Calculated properties

hybrid DFT (HSE06) predicts that Y2ScGaN4 (space group Pmmm) has a theoretical Eg of 1.55 eV.

WC predicts that GaZnAg2Pd4 (space group P4/mmm) (on the lattice of Pd4Ag2ZnHg) has a N(E) within ~0.2 eV of EF of 0.301 states/eV per atom.

DFT (PBEsol) gives GeS2 (space group I-42d) (+2% biaxial strain in the (100) plane, other dimensions held) a conduction-band effective mass of 0.83 m_0.

MACE-MPA-0 (machine-learned potential) predicts that Co2Pt (space group Fd-3m) has a volume of 12.5 Å3/atom.

DFT (PBEsol) gives Fe4N3 (space group I4/mmm) (spins alternating (110) planes) a volume of 8.4 Å3/atom.

HSE06+D3 predicts that C18H16O4S2 (space group P21/c) (at 2 GPa) has a first-shell O bond distance (max.) of 1.416 Å and a ΔV/V0 of -11.53 %.

DFT (PBEsol) predicts that Ca3Sc3Ge2TaO14 (space group P321) has a conduction-band effective mass of 0.54 m_0.

GW (G₀W₀@r2SCAN) predicts that MoNb2O8 (space group Cmm2) has a theoretical smallest valence-to-conduction band gap at the same k-point of 2.907 eV.